Calculated properties

- Mg2NbN3 in I4/m: DFT-r2SCAN electronic permittivity by r2SCAN 4.59
- zinc-blende BeO: DFT-r2SCAN electronic permittivity by r2SCAN 2.96 [measured: BeO (P63mc): electronic permittivity 2.93 (infrared Lorentz oscillator parameter)]
- AlF3 in P6322: DFT-r2SCAN electronic permittivity by r2SCAN 2.04
- GeS2 in Fd-3m: DFT-r2SCAN electronic permittivity by r2SCAN 8.05
- Ca2SiO4 in Pc: DFT-r2SCAN electronic permittivity by r2SCAN 2.92
- Ba3In4O9 in R32: DFT-r2SCAN electronic permittivity by r2SCAN 4.31
- Ag3NSeO3 in R3c: DFT-r2SCAN electronic permittivity by r2SCAN 4.80
- BaScAlTe4 in I-4: DFT-r2SCAN electronic permittivity by r2SCAN 6.73